With PET-MAD-S 1.6+D3(BJ) (machine-learned potential), we obtain for WMo<sub>2</sub>S<sub>6</sub> (tungsten molybdenum sulfide) (Cm) a formation energy from the elements of -1.05 eV per atom. Calculations on Cu substituting for Zn in Mg4ZnO5 (R-3m) (1 in 4) with DFT (PBE) yield a unit-cell edge length a of 3.030 angstrom, a lattice parameter c of 36.95 angstrom, an average distance from the dopant site to its 6 nearest neighbors of 2.168 angstrom and a ΔV<sub>atom</sub>/V<sub>atom</sub> of 0.006 %. Calculations on Sr<sub>3</sub>ZrTiRuO<sub>9</sub> (P3m1) with DFT (PBEsol) yield a K<sub>0</sub> of 180 GPa. Calculations on a Sb-for-Zr substitution (SbZr) (site 2 of 2) in CaCeZr<sub>2</sub>O<sub>7</sub> (calcium cerium zirconium oxide) (Imma) (1/8 substitution) with MACE-MPA-0 (machine-learned potential) yield a ΔE<sub>sub</sub> of 4.74 eV.